DFT results

* reaction Cu(P(CH3)3)(acac)* + H* → Cu(P(CH3)3)* + Hacac* on Al/Cu-terminated η2-CuAl(001) (axes b < c < a), Hacac: acetylacetone (enol), acac: acetylacetonate: r2SCAN+rVV10//rev-vdW-DF2 (remark: this method puts whole depositions too far uphill) reaction energy (each species adsorbed separately) -0.32 eV